Task: estimate the r²SCAN result for AlV4Zn5 [P1, no. 1] (remark: doubtful: the cell and its end members may not have kept one structure).
Answer: ΔE_mix vs. C2/m V2Al3 and C2/m V2Zn3 4.361 meV per atom

Task: estimate the r²SCAN result for AlV2Zn2 [P1, no. 1] (remark: doubtful: the cell and its end members may not have kept one structure).
Answer: ΔE_mix vs. C2/m V2Al3 and C2/m V2Zn3 29.18 meV per atom